Simulation summary

1. BaTeSe<sub>2</sub> in #99: mBEEF formation energy -1.19 eV per atom
2. La<sub>2</sub>CoAg in #11: PET-OMat-S (machine-learned potential) (remark: doubtful: it relaxed to a cell whose proportions differ from the given one's by over 8%) formation energy -0.19 eV per atom